Simulation summary

rev-vdW-DF2 predicts that MgPbS2 (R3m, No. 160) (at 3 GPa) has a volumetric strain of -6.422 %.
DFT-PBE gives VTi3O8 (P-4m2, No. 115) (at 2.5 GPa) a volumetric strain of -1.442 %.
DFT-r2SCAN predicts that lead scandium tantalate (P4/mmm, No. 123) (at 8 GPa) has a volumetric strain of -4.094 %.
DFT-PBEsol predicts that ZrHfSi2O8 (I-4m2, No. 119) (at 10 GPa) has a volumetric strain of -3.972 %.
DFT-PBEsol gives Co3MoGeSi3 (R3, No. 146) (at 2 GPa) a volumetric strain of -0.967 %.
DFT-PBEsol predicts that In3O4Br (P4/mmm) (at 4 GPa) has a volumetric strain of -5.438 %.
DFT-PBEsol gives GaInZn3O6 (R3m, No. 160) (at 12 GPa) a volumetric strain of -6.286 %.
DFT (LDA) predicts that Y2NF2Br (P-6m2, No. 187) (at 1.5 GPa) has a volumetric strain of -1.535 %.
DFT-PBEsol predicts that Al2PSb (R3m, No. 160) (at 4 GPa) has a volumetric strain of -5.303 %.
DFT-PBE gives Si3P4 (P6_3/m, No. 176) (at 1 GPa) a volumetric strain of -1.292 %.
DFT-PBE predicts that Ti2PbCaO6 (P4mm, No. 99) (at 7.5 GPa) has a volumetric strain of -12.01 %.
DFT-PBE predicts that hafnium monosilicide (P6_3/mmc, No. 194) (at 4.5 GPa) has a volumetric strain of -3.768 %.
DFT (LDA) gives Pb5C4Ge (R3m, No. 160) (at 3 GPa) a volumetric strain of -3.349 %.
DFT-r2SCAN predicts that BiPbSbTe4 (I-4m2, No. 119) (at 4 GPa) has a volumetric strain of -8.153 %.
DFT-PBE gives Hf2SrBaO6 (P4/mmm, No. 123) (at 2.5 GPa) a volumetric strain of -1.519 %.
DFT-PBEsol gives W2NbTa2C5 (R-3m, No. 166) (at 7.5 GPa) a volumetric strain of -1.994 %.
DFT-r2SCAN predicts that V2Ti3N5 (R-3m, No. 166) (at 5 GPa) has a volumetric strain of -1.547 %.
rev-vdW-DF2 predicts that MoWTe4 (P-6m2, No. 187) (at 4 GPa) has a volumetric strain of -7.602 %.
DFT-r2SCAN gives Al4CuRh (P4/mmm, No. 123) (at 2.5 GPa) a volumetric strain of -2.130 %.
DFT-PBEsol predicts that MgZn4O5 (R3m) (at 5 GPa) has a volumetric strain of -3.264 %.
DFT-PBEsol gives SnPbSe2 (R-3m, No. 166) (at 2 GPa) a volumetric strain of -3.346 %.
DFT-PBEsol gives ZnCdAsCl (R3m, No. 160) (at 0.5 GPa) a volumetric strain of -1.647 %.
DFT-PBEsol predicts that Al3GaN4 (P-4m2, No. 115) (at 10 GPa) has a volumetric strain of -4.487 %.
DFT-PBE predicts that Cd3Cu3P4 (P-42m) (at 2 GPa) has a volumetric strain of -2.637 %.
DFT-PBE predicts that pyrargyrite (silver thioantimonite) (R3c, No. 161) (at 0.5 GPa) has a volumetric strain of -2.192 %.
DFT-PBE predicts that TiZrSr2O6 (I4/m, No. 87) (at 8 GPa) has a volumetric strain of -4.582 %.
DFT-PBE predicts that VN (P4/nmm) (at 4 GPa) has a volumetric strain of -1.323 %.
DFT-PBEsol predicts that AlB2-type titanium diboride (P6/mmm, No. 191) (at 4 GPa) has a volumetric strain of -1.467 %.
DFT-PBE predicts that Hf5Sc (P-62m, No. 189) (at 4 GPa) has a volumetric strain of -3.747 %.
DFT-PBEsol predicts that Mg2Cd4Se3Te3 (P3m1) (at 1.5 GPa) has a volumetric strain of -3.139 %.
PBE+D3(BJ) gives ReMoS4 (P-3m1, No. 164) (at 6 GPa) a volumetric strain of -8.161 %.
DFT-PBEsol gives Ta2LiNaS6 (R32, No. 155) (at 15 GPa) a volumetric strain of -13.43 %.